Simulation summary

At the r²SCAN level, a Sn_Sb center (site 2 of 3) in ordered GaP₀.₂₅Sb₀.₇₅ [R3m] (1 of 12 replaced) shows a lattice constant a of 4.211 Å, a lattice constant c of 41.59 Å, a mean distance from the doped site to its 4 nearest neighbours of 2.592 Å and a change in volume per atom of -0.114 %.
At the r²SCAN level, Zn₃Cu₂Ni [P3̄m1] shows a formation energy of -0.1 eV per atom.
According to r²SCAN+rVV10, a neutral Mn vacancy in a sheet of Mn2GeI6 (36-atom cell) (remark: not the ground state) has a net spin moment of the cell of 33 μB and a largest spin moment on one atom of 4.621 μB.
According to PET-OMat-S (machine-learned potential), the (10-10) surface of LaHfAs2 [R-3m] (9.2 Å film) has a surface energy of 1.3 J/m².